First-principles data

* Pb3P4 (space group P-43m): LDA (remark: doubtful: this method may have relaxed the cell to another structure than the given one) N(E) within ~0.2 eV of E_F 0.651 states/eV per atom